Pd7Li intermetallic [Fm-3m, no. 225] by MACE-MPA-0 (machine-learned potential) => lowest optical phonon frequency at Γ (imaginary shown as negative) 75.20 1/cm
NaBaBi intermetallic [F-43m, no. 216] by vdW-DF-C09 => lowest optical phonon frequency at Γ (imaginary shown as negative) 101.7 1/cm